Computed values

Al₄Mg₈Ba (I4/mmm) by revTPSS → volume 22 Å³ per atom
γ2-Al₈Mn₅ (R3m) by r2SCAN → volume 14 Å³ per atom